Task: estimate the Boltzmann equation in the hybrid HSE06, with Sr's mass set to 20.5 result for the strontium zirconium oxide Sr₂Zr₇O₁₆ (space group R-3) (temperature: 300, grain: 20, mass of: Sr, mass: 20.5).
Answer: direction-averaged κL (20 nm grains, 300 K, HSE06 phonon BTE, one element's mass modified) 2.56 W/(m·K)

Q: What does Boltzmann equation in the hybrid HSE06, with Si's mass set to 103.3 give for stishovite (silicon(IV) oxide) (temperature: 300, grain: 20, mass of: Si, mass: 103.3)?
A: The direction-averaged κL (20 nm grains, 300 K, HSE06 phonon BTE, one element's mass modified) is 17.84 W/(m·K).

Task: estimate the Boltzmann equation in the hybrid HSE06, with Bi's mass set to 121.8 result for the bismuth magnesium indium nitride BiMg₂InN₄ (space group Pmn2₁) (temperature: 300, grain: 20, mass of: Bi, mass: 121.8).
Answer: direction-averaged κL (20 nm grains, 300 K, HSE06 phonon BTE, one element's mass modified) 6.94 W/(m·K)